[PET-MAD-S 1.6 (machine-learned potential)] AgCd2InSe4 (space group Cm) (remark: without LO-TO splitting): ω_max(Γ) = 212 cm-1
[r2SCAN] Pd7In (space group I4/mmm), pressurized to 7.5 GPa: average volume per atom = 14.9 Å3/atom
[r2SCAN+D3(BJ)] C10H7Sb3 (space group P-1): average volume per atom = 15.1 Å3/atom
[LDA] CdZn2STe2 (space group C222), (001) biaxial strain, ε = -2%: DOS within ~0.2 eV of E_F = 0.019 states/eV per atom, strain energy E_s = 5.245 meV atom⁻¹, mean in-plane stress σ_∥ (positive = tensile) = -1.833 GPa
[PBEsol] ordered Hf0.25Zr0.75S2 (space group P-4m2): E_f = -1.39 eV atom⁻¹
[vdW-DF-cx] C10H10Cl2HgN6O2 (space group P-1), at 6 GPa: calculated minimum vertical band gap = 1.496 eV
[HSE06] LaSc3As4Se4 (space group Pm), +2.25% biaxial strain in (010), no Poisson relaxation: mean NN distance = 2.737 angstrom, d_min(Se–first shell) = 2.781 angstrom, d_max from Se to its first coordination shell = 3.468 angstrom
[HISS+SOC] V5In (space group Cmmm): calculated bandgap = 0.00 eV
[LAK] GaBSi4As2 (space group I-4), in the unit cell of GaBSi4P2: calculated bandgap = 0.44 eV
[HLE17] Cu2ZnGeS2Te2 (space group C2), +2.4% biaxial strain in (001), no Poisson relaxation: calculated minimum vertical band gap = 0.508 eV
[RPA@r2SCAN] 2H-zinc monosulfide (remark: doubtful: it includes the strain energy of another functional's geometry): E_f = -1.09 eV atom⁻¹; vs observed: ZnS (zincblende, F-43m): formation enthalpy = -206 kJ/mol (298.15 K)
[r2SCAN+rVV10] CdPb5O6, nanosheet (remark: doubtful): ionization potential (IP) = 4.70 eV
[rVV10] C12H4Br4O2 (space group P21/c): lowest ω_opt(Γ) (< 0 if imaginary) = 34.03 cm-1
[DD-r2SCANH] WMo2Se6 (space group P-6m2), (0001) biaxial strain, ε = -3%: calculated minimum vertical band gap = 2.245 eV
[r2SCAN] BaSrAg2Sb2 (space group P-3m1) (remark: doubtful: the gap is so narrow that the bands may be inverted): average electron effective mass = 0.29 m0
[SCAN] TaPt2Ni (space group I-4m2) (remark: doubtful: it includes the strain energy of another functional's geometry): relative energy vs. the Pmmn polymorph = 75.38 meV atom⁻¹
[r2SCAN] NbAs (space group I41md): lowest ω_opt(Γ) (< 0 if imaginary) = 148.7 cm-1
[r2SCAN] MgZn3Se2Te2 (space group Cmm2): E_f = -0.81 eV atom⁻¹
[HSE06] NiV2S4 (space group C2/m), in the unit cell of NiAl2S4 (remark: doubtful: the cells may be in different spin or electronic states, so their differences needn't come from the stated change): net spin moment = 0.00 μB/atom
[r2SCAN] NiSi2P3 (space group Cm), Cm ordering: average volume per atom = 17.1 Å3/atom
[PBEsol] Pt3CuAl2 (space group P3m1): stiffness matrix element C33 = 348.7 GPa, stiffness matrix element C44 = 60.27 GPa, ν (Hill average) = 0.358, polycrystalline longitudinal sound velocity = 4.449 km/s, aggregate shear-wave velocity V_S = 2.089 km/s, θ_D from elastic constants = 288.5 K
[HSE06] Cu3AsS2Se2 (space group Fmm2), (100) biaxial strain, ε = +1.6%: DOS within ~0.2 eV of E_F = 0.021 states/eV per atom
[SCAN+rVV10] Bi8Te3 (space group R-3m), -3% [0001] uniaxial strain: strain energy E_s = 3.271 meV atom⁻¹, stress along the uniaxial loading direction (positive for tension) = -1.084 GPa
[r2SCAN+SOC] Ni (space group Fm-3m), +0.75% uniaxial strain along [111]: DOS within ~0.2 eV of E_F = 1.297 states/eV per atom, largest local magnetic moment (spin contribution) = 0.736 μB, highest atom-resolved orbital moment m_L in absolute value = 0.049 μB; vs observed: unstrained Ni (fcc, Fm-3m): ordered moment = 0.6 μB (for Ni, 0 K, neutron diffraction)